Calculated properties

r²SCAN+rVV10, against HSE06's band edges run on silicon diselenide [#14], Se-site P finished: donor energy level below the bottom of the conduction band = 2.60 eV, EA − EV = 1.45 eV, trap depth of the deepest defect level, relative to the nearest band edge = 1.45 eV, photon energy ħω_max at the maximum of the defect emission band = 1.45 eV, defect capture barrier Eb (classical) = 1.50 eV